Simulation summary

Within r2SCAN+rVV10, a C atom (in C2H3O2; bonded to 3 H and C) of reacted acetic acid (split into C2H3O2 (on La) and H (on O)) on hydroxylated hexagonal La2O3(0001) (10.0 OH/nm²) (adsorbed at an areal density of 0.83/nm²) (remark: one of several forms of this termination; the surface is metastable, as it has a lower form; other products may be lower) is found to have a length of the shortest carbon–hydrogen bond of 1.09 angstrom, a maximum bond distance r_max(C–H) of 1.10 angstrom, an interatomic distance between bonded C atoms of 1.51 angstrom and a vertical distance above the highest heavy atom of the adsorbate-free surface of 2.5 angstrom.
gaseous Fe(CO)4(NMe3) (name: tetracarbonyl(trimethylamine)iron) was studied in ωB97X-D3(BJ), where its largest carbon–iron–nitrogen bond angle equals 180 degrees.
Within binary-encounter-Bethe (BEB) theory on Hartree-Fock orbitals with an ωB97M-V threshold, gaseous RhBr(CO) (name: bromo(carbonyl)rhodium) (remark: not checked against measurements) is found to have a σ_ion (total, electron impact, 10 eV) of 0.201 Å² and a σ_ion (total, electron impact, 12 eV) of 1.09 Å².
bond scission in SiH3CH3* yielding SiH2CH3* + H* on Si-terminated Mo3Si(110) after adsorption of an additional 17.7 Si atoms nm⁻² (lateral cell area: 1.35 nm²) was studied in RPBE//rev-vdW-DF2 (remark: the surface itself rearranges; the layer rearranges into a lower form than its reference; the search may have missed a lower arrangement of the layer), where its Ea,rev (from separately adsorbed products) equals 1.39 eV.
Hf on Ag's site at the coherent twin boundary on (111) in Ag (Fm-3m) (relative to its site in the bulk) was studied in PBEsol on rescaled r2SCAN geometries (VASP) (remark: not checked against measurements), where its site energy at 0.0 Å from the fault center (hexagonal stacking) equals 0.031 eV and its segregation energy in a cubic-stacked layer 2.4 Å from the fault centre equals -0.003 eV.
Within r2SCAN meta-GGA, Si on Y's site next to a vacancy of O in cubic Y2O3 (Ia-3) (charge +1, C1 symmetry, local vibrational mode: the highest of 3) (remark: its lab check passed, but had no case like this) is found to have a change in harmonic wavenumber when the defect's silicon-28 atom is replaced by silicon-30 of -6.5 cm^-1.
Within rev-vdW-DF2 with HSE06 band edges, As on Zn's site in MgZn7Se8 (F-43m) (an ordered alloy, on the 4b site with 4 Se neighbours at a mean 2.47 Å, with the pure elements as reservoirs) (remark: not checked against measurements) is found to have a formation energy for EF in the middle of the band gap of 2.40 eV and a ground-state defect charge for EF − EV = Eg/2 of 1 e.
Within r2SCAN+rVV10, one adsorbed Rh atom on an Au(100) substrate (remark: this method missed its lab check on metal adatoms; functionals disagree on its spin; one such structure, met by chance) is found to have an adsorption energy of the atom from vacuum, after it has incorporated into or reconstructed the surface of -4.438 eV.